Simulation summary

DFT-PBEsol run on Ti4CoCu8Al3 in P4/mmm, +1.6% biaxial strain in the (001) plane finished: density of electronic states g(E) within roughly 0.4 eV on either side of the Fermi level = 0.752 states/eV per atom, spin polarization near E_F = -6.39 %, maximum local spin moment = 1.275 Bohr magnetons, mean in-plane stress (negative in compression) = 1.393 GPa
HISS run on Al6Mn in Cmcm, no. 63, +1.2% shear strain between [001] and [100] finished: density of electronic states g(E) within roughly 0.4 eV on either side of the Fermi level = 0.204 states/eV per atom
DFT-PBEsol run on niobium carbide in Immm, no. 71, on the lattice of NbB finished: density of electronic states g(E) within roughly 0.4 eV on either side of the Fermi level = 0.395 states/eV per atom, Voigt–Reuss–Hill shear modulus = 209.8 GPa, Young's modulus E in the Hill approximation = 506.9 GPa, ν (Hill average) = 0.208, aggregate compressional wave velocity V_P = 8.572 km s⁻¹, S-wave velocity of the polycrystalline material = 5.202 km s⁻¹ [observed: unstrained NbC (Fm-3m): shear modulus 182 GPa, Young's modulus 580 GPa, Poisson's ratio 0.22 (298 K)]
vdW-DF2 run on MoWSi4C6 in P3m1, no. 156 finished: density of electronic states g(E) within roughly 0.4 eV on either side of the Fermi level = 0.326 states/eV per atom